compound; symmetry; system; theory; remark; result
atomic H adsorbed on Ru(0001) precovered with 1.3 hfac per nm²; -; 1.59 nm² cell, hfac: hexafluoroacetylacetonate; r2SCAN+rVV10//rev-vdW-DF2; "the same calculation in rev-vdW-DF2 missed its lab check on clean surfaces; the clean surface's cell may differ in width"; change in adsorption energy from the clean surface (positive if weaker) 0.01 eV
AlAs; -; Mn interstitial (Mnᵢ), in the lowest-energy configuration along its migration path; r2SCAN; not checked against measurements; "relaxation volume (charge +2, Fermi level at the valence band top) 12.9 Å³; relaxation volume (charge +2, Fermi level at the conduction band bottom) 6.6 Å³"
amorphous multicomponent oxide with In, Ga and Zn cations in a mole ratio of 1:2:1; -; "Zn atom (bonded to 4 O and 1 H; to 6 O without the defect; 1.79 Å from the defect) at an O vacancy with one H 3.3 Å away (charge -1; as H on metal; the missing O was bonded to 2 Ga and 1 Zn; the metals nearest to the vacant site are In at 1.5 Å, Ga at 1.8 Å, Zn at 2.1 Å, In at 3.2 Å and Ga at 3.3 Å)"; r2SCAN; "such values missed their lab check; a learned potential made the glass; metals trap two of the electrons, and in HSE06 such forms are almost never as stable as charge +1"; "quadrupole coupling C_Q of ⁶⁷Zn 13.5 MHz; field-gradient asymmetry η 0.60"
initially bare Cu2O(111), after adsorbing 0.8 HBr per nm²; -; reaction HBr(g) → HBr(surface, split or whole), 1.24 nm² cell; HSE06//r2SCAN+rVV10; "not checked against measurements; a rebuilt layer, which a real surface needn't reach"; mean reaction energy (from zero up to this coverage) -1.70 eV
SiC; P63mc; Si on C's site at the Si core of the basal 90° Shockley partial, 4H polytype, Burgers vector 1/3⟨1-100⟩, line along ⟨11-20⟩, glide plane (0001), core structure: glide set, with the double-period reconstruction, one defect per 12.3 Å of line; HSE06 on r2SCAN geometries; not checked against measurements; "most stable charge state (at the core, Fermi level at mid-gap) 0.00 e; most stable charge state (in the bulk, Fermi level at mid-gap) 0.00 e; transition level above the bulk valence band (+1/0, at the core) 0.64 eV; transition level above the bulk valence band (+1/0, in the bulk) 0.29 eV"
bare Al(111); -; ordered monolayer of C6H6O (R-OH → RO* + ½ H2, R = phenyl), 4.15 molecules per nm², 2 per cell; optB88-vdW on rev-vdW-DF2 geometries; "not checked against measurements; a thicker slab binds a little more weakly"; reaction energy per molecule (from the uncoated surface and the gas, negative if favourable) -1.62 eV
TaN; P-6m2; free-standing 1.3 nm thick (0001) film, 9 atomic layers, both faces Ta-terminated, with 6.7 Cl atoms/nm² adsorbed in an ordered layer on the top face, 300 K, current along [1-100]; PBEsol on rescaled r2SCAN geometries; "not checked against measurements; a slightly lower magnetic state may exist; the adsorbed atoms are so close that they probably repel and overlap; for the clean film: functionals differ widely on its moments"; ratio to the clean film's ballistic conductance (along the same crystal direction) 0.558
Hf(NH₂)F₃ + NH₃ → Hf(NH₂)₂F₂ + HF (gas-phase protonolysis); -; -; ωB97X-D3(BJ); -; "reaction entropy at 298 K and 1 bar -6.3 J/(mol K); zero-point contribution to the reaction enthalpy -6.0 kJ/mol"